Calculations on ZrSnS3Se in P3m1 (at 6 GPa) with PBE+D3(BJ) yield a volume per atom of 20.4 A^3/atom.